DFT results

formula  theory  remark  result
P21/m MoTe2(001) on P42/mnm SnO2(110)  r2SCAN+rVV10  this method failed a lab check: work of separation  interface separation energy 0.485 J/m²
Pt (111) [Fm-3m]/ZrB2 (11-20) [P6/mmm], coincidence cell 4  r2SCAN+rVV10  -  interface separation energy 5.21 J/m²; minimum interfacial distance 2.18 Å; Φ(Pt) − Φ(ZrB2) 1.75 eV
TiAl3 (001) [I4/mmm]/CdO (100) [Fm-3m]  r2SCAN+rVV10  this method failed a lab check: work of separation  interface separation energy 2.76 J/m²
Tm2O3 (110) [Ia-3]/La2O3 (0001) [P-3m1]  r2SCAN+rVV10  -  interface separation energy 1.37 J/m²; minimum interfacial distance 2.12 Å; potential step due to the interface dipole -0.529 eV
Li2Te (110) [Fm-3m]/Ca4Bi2O (001) [I4/mmm]  r2SCAN+rVV10  -  interface separation energy 0.391 J/m²; minimum interfacial distance 2.88 Å; potential step due to the interface dipole -0.307 eV
W (100) [Pm-3n]/Nb3Au (100) [Pm-3n]  r2SCAN+rVV10  -  interface separation energy 6.57 J/m²; minimum interfacial distance 2.50 Å; Φ(W) − Φ(Nb3Au) 1.04 eV
BaMoO3 (100) [Pm-3m]/VN (100) [Fm-3m], coincidence cell 2  r2SCAN+rVV10  -  interface separation energy 1.78 J/m²; minimum interfacial distance 1.99 Å; Φ(BaMoO3) − Φ(VN) -0.403 eV
AlGa3N4 (010) [Cm] [wurtzite (11-20)]/ScAl3N4 (010) [Cm] [wurtzite (11-20)]  r2SCAN+rVV10  -  interface separation energy 4.45 J/m²; minimum interfacial distance 1.87 Å; potential step due to the interface dipole 1.19 eV
PbI2 (0001) [P6_3mc] [4H polytype]/CaCd2Sb2 (0001) [P-3m1]  r2SCAN+rVV10  -  interface separation energy 0.272 J/m²; minimum interfacial distance 3.24 Å; potential step due to the interface dipole -0.358 eV
Cd (0001) on top of ζ-Fe2N-structured Mo2C (111)  r2SCAN+rVV10  -  work of interfacial separation per unit area 2.29 J/m²; effective work of adhesion min(W_sep, 2γ_metal) 0.919 J/m²; wetting angle 0 °; interfacial separation 1.54 Å
I41/a CaWO4(112) on P63mc CdS(11-20)  r2SCAN+rVV10  -  interface separation energy 0.661 J/m²; minimum interfacial distance 2.28 Å; potential step due to the interface dipole 0.0206 eV
Fm-3m NaBr(100) on Fm-3m RbI(100)  r2SCAN+rVV10  -  interface separation energy 0.181 J/m²; minimum interfacial distance 3.26 Å; potential step due to the interface dipole 0.377 eV